| formula | system | theory | remark | change in Griffith work of interfacial separation per solute atom (Rice-Wang, negative if embrittling), solute on the TiSi2 fracture surface [eV] | change in work of separation per unit area, solute on the TiSi2 fracture surface [J/m2] |
|---|---|---|---|---|---|
| S substituting for Si at the coincidence interface of C54 TiSi2(001) with Si-terminated 3C-SiC(111) | one solute atom per 0.59 nm², matched at 3:7 surface cells, rotated by 10.7°, SiC strained by 1.6% and 1%, with a the shortest axis and c the longest | r2SCAN meta-GGA | this method missed its lab check; an idealized interface, with no sites tried inside the SiC | -1.17 | -0.32 |